{"formula": "β-Si3N4(0001) slab carrying 6.0 OH and 6.0 NH surface groups per nm²", "case": "H2O adsorbed on a full inhibitor layer of bis(dimethylamino)dimethylsilane (bound by SiMe2(NMe2)2 + H* → SiC4H12N* + C2H7N; 2.0 per nm²), 1.50 nm² supercell", "xc": "r²SCAN+rVV10", "remark": "the slab has a lower form", "Δμz of the cell on adsorption, with z along the outward normal and positive meaning positive end outward [e Å]": 0.06, "zero-point energy correction to the adsorption energy [eV]": 0.12, "harmonic ΔS of adsorption at 250 °C and 1 bar [J/(mol K)]": -162}
{"formula": "hydroxylated monoclinic ZrO2(-111) facet bearing 4.5 bridging OH groups per square nanometer", "case": "H2 adsorbed on a full inhibitor layer of bis(dimethylamino)dimethylsilane (bound by SiMe2(NMe2)2 + H* → SiC4H12N* + C2H7N; 2.3 per nm²), 1.33 nm² supercell", "xc": "r²SCAN+rVV10", "Δμz of the cell on adsorption, with z along the outward normal and positive meaning positive end outward [e Å]": 0.06, "zero-point energy correction to the adsorption energy [eV]": 0.11, "harmonic ΔS of adsorption at 250 °C and 1 bar [J/(mol K)]": -104}
{"formula": "amorphous Al2O3 surface with an OH density of 7.2 nm⁻²", "case": "H2O adsorbed on a full inhibitor layer of aniline (bound by aniline + OH* → C6H6N* + H2O; 4.5 per nm²), 1.11 nm² supercell", "xc": "r²SCAN+rVV10", "remark": "one patch of a glass that a learned potential made; the slab has a lower form", "Δμz of the cell on adsorption, with z along the outward normal and positive meaning positive end outward [e Å]": 0.24, "zero-point energy correction to the adsorption energy [eV]": 0.12, "harmonic ΔS of adsorption at 250 °C and 1 bar [J/(mol K)]": -160}
{"formula": "(101) surface of α-cristobalite SiO2 with 4.9 single Si-OH groups per nm²", "case": "MoCl5 adsorbed, 1.63 nm² supercell", "xc": "r²SCAN+rVV10", "remark": "includes a surface proton's move", "Δμz of the cell on adsorption, with z along the outward normal and positive meaning positive end outward [e Å]": -0.43, "zero-point energy correction to the adsorption energy [eV]": -0.02, "harmonic ΔS of adsorption at 250 °C and 1 bar [J/(mol K)]": -207}
{"formula": "bare (111) face of copper", "case": "benzaldehyde adsorbed, 0.88 nm² supercell", "xc": "r²SCAN+rVV10", "Δμz of the cell on adsorption, with z along the outward normal and positive meaning positive end outward [e Å]": 0.49, "work function change upon adsorption [eV]": -0.99, "zero-point energy correction to the adsorption energy [eV]": -0.07, "harmonic ΔS of adsorption at 250 °C and 1 bar [J/(mol K)]": -187}
{"formula": "bare (110) face of molybdenum", "case": "bis(dimethylamino)dimethylsilane adsorbed, 1.12 nm² supercell", "xc": "r²SCAN+rVV10", "remark": "crowded by its periodic images", "Δμz of the cell on adsorption, with z along the outward normal and positive meaning positive end outward [e Å]": 0.75, "work function change upon adsorption [eV]": -1.24, "zero-point energy correction to the adsorption energy [eV]": -0.04, "harmonic ΔS of adsorption at 250 °C and 1 bar [J/(mol K)]": -256}
{"formula": "clean amorphous HfO2", "case": "butanethiol adsorbed, 1.19 nm² supercell", "xc": "r²SCAN+rVV10", "remark": "one patch of a glass that a learned potential made", "Δμz of the cell on adsorption, with z along the outward normal and positive meaning positive end outward [e Å]": 0.39, "zero-point energy correction to the adsorption energy [eV]": 0.04, "harmonic ΔS of adsorption at 250 °C and 1 bar [J/(mol K)]": -194}
{"formula": "bare (0001) face of ruthenium", "case": "methanethiol adsorbed, 1.01 nm² supercell", "xc": "r²SCAN+rVV10", "Δμz of the cell on adsorption, with z along the outward normal and positive meaning positive end outward [e Å]": 0.58, "work function change upon adsorption [eV]": -1.05, "zero-point energy correction to the adsorption energy [eV]": 0.05, "harmonic ΔS of adsorption at 250 °C and 1 bar [J/(mol K)]": -171}
{"formula": "bare W(110)", "case": "bis(dimethylamino)dimethylsilane adsorbed, 1.13 nm² cell", "xc": "r²SCAN+rVV10", "Δμz of the cell on adsorption, with z along the outward normal and positive meaning positive end outward [e Å]": 1.18, "work function change upon adsorption [eV]": -1.89, "zero-point energy correction to the adsorption energy [eV]": 0.05, "harmonic ΔS of adsorption at 250 °C and 1 bar [J/(mol K)]": -247}
{"formula": "bare TiN(100) surface", "case": "diethyl sulfide adsorbed, 1.16 nm² supercell", "xc": "r²SCAN+rVV10", "Δμz of the cell on adsorption, with z along the outward normal and positive meaning positive end outward [e Å]": 0.35, "work function change upon adsorption [eV]": -0.56, "zero-point energy correction to the adsorption energy [eV]": 0.01, "harmonic ΔS of adsorption at 250 °C and 1 bar [J/(mol K)]": -165}
{"formula": "Cu2O(100) with 5.6 bridging OH per 100 Å² (model for the native oxide on copper)", "case": "H2O adsorbed on a full inhibitor layer of acetylacetone (enol) (bound by Hacac + OH* → C5H7O2* + H2O; 2.8 per nm²), 1.43 nm² supercell", "xc": "r²SCAN+rVV10", "Δμz of the cell on adsorption, with z along the outward normal and positive meaning positive end outward [e Å]": -0.12, "zero-point energy correction to the adsorption energy [eV]": 0.11, "harmonic ΔS of adsorption at 250 °C and 1 bar [J/(mol K)]": -150}
{"formula": "amorphous Ta2O5 surface with an OH density of 4.7 nm⁻²", "case": "H2O adsorbed on a full inhibitor layer of bis(dimethylamino)dimethylsilane (bound by SiMe2(NMe2)2 + H* → SiC4H12N* + C2H7N; 3.1 per nm²), 1.27 nm² supercell", "xc": "r²SCAN+rVV10", "remark": "one patch of a glass that a learned potential made; the slab has a lower form", "Δμz of the cell on adsorption, with z along the outward normal and positive meaning positive end outward [e Å]": -0.04, "zero-point energy correction to the adsorption energy [eV]": 0.11, "harmonic ΔS of adsorption at 250 °C and 1 bar [J/(mol K)]": -146}
{"formula": "Si(100)(2×1) saturated with one NH2/H pair per dimer (all NH2 on one side of the row)", "case": "butanethiol adsorbed, 1.18 nm² supercell", "xc": "r²SCAN+rVV10", "Δμz of the cell on adsorption, with z along the outward normal and positive meaning positive end outward [e Å]": 0.07, "zero-point energy correction to the adsorption energy [eV]": 0.02, "harmonic ΔS of adsorption at 250 °C and 1 bar [J/(mol K)]": -160}